{"formula": "β-Si3N4(0001) with 6.0 NH2 and 6.0 NH per nm²", "case": "reaction N-Ti(NH2)2(NMe2)* + NH3 → N-Ti(NH2)3* + HNMe2 (co-reactant's ligand exchange; following N-H* + Ti(NMe2)4 → N-Ti(NMe2)3* + HNMe2 and then N-Ti(NMe2)3* + NH3 → N-Ti(NH2)(NMe2)2* + HNMe2 and then N-Ti(NH2)(NMe2)2* + NH3 → N-Ti(NH2)2(NMe2)* + HNMe2; the grafted Ti is bonded to one NH of the surface), 1.50 nm² cell", "xc": "r2SCAN+rVV10", "TS bond length of the new H-N bond [Å]": 1.25, "TS bond length of the new Ti-N bond [Å]": 2.22, "TS bond length of the scissile N-H bond [Å]": 1.36, "TS bond length of the scissile Ti-N bond [Å]": 2.11, "lower bound on the imaginary frequency of the transition state [cm-1]": 1170}